Simulation summary

[LDA] Cu2AuSbSe4 (space group I-42m): DOS within ~0.4 eV of E_F = 0.371 states/eV per atom